Computed values

compound  system  method  remark  initial-state ΔBE(O 1s), avg. of the 8 atoms bonded to 2 Ga + 1 Zn vs. avg. of all O [eV]  initial-state contribution to the oxygen 1s binding-energy shift, averaged over the 3 atoms bonded to 3 Ga and referenced to the average of all oxygen atoms [eV]  initial-state ΔBE(O 1s), avg. of the 4 atoms bonded to 1 Ga + 2 Zn vs. avg. of all O [eV]  initial-state ΔBE(O 1s), avg. of the 12 atoms bonded to 2 In + 1 Ga vs. avg. of all O [eV]  mean initial-state ΔEB(O 1s) of the 7 atoms bonded to 2 In, 1 Ga and 1 Zn (vs. mean of all O) [eV]  initial-state ΔBE(O 1s), avg. of the 9 atoms bonded to 2 In + 1 Zn vs. avg. of all O [eV]
amorphous InGaZnO4 of low density (4.75 g/cm³)  96 O atoms, defect-free, quenched sample 7  r2SCAN  not checked against measurements; a learned potential made the glass  0.22  0.47  -0.36  -0.17  0.16  -0.29